According to r2SCAN, NdRu2P2 (space group I4/mmm, no. 139) (remark: 4f moments left out) has a net moment of 0.0 μB per atom.
According to r2SCAN+rVV10, Ba3NiIr (space group R3m, no. 160) has a density of 5.68 g/cm³, a cohesive energy of 3.95 eV/atom and a states at Fermi level of 0.32 per eV per atom.
At the PBEsol level, CaCo2O4 (space group P21/m) shows a net moment of 0.0 μB per atom.
At the DD-r2SCANH with spin-orbit coupling level, Th(HPO3)2 (space group P-3m1) shows a calculated band gap of 9.0 eV.